DFT (PBEsol) run on Sn2GeSi in Cm (remark: doubtful) finished: average electron speed at the Fermi level = 8.474 10⁵ m/s
PW91 run on NiCu2 in Immm finished: average electron speed at the Fermi level = 4.792 10⁵ m/s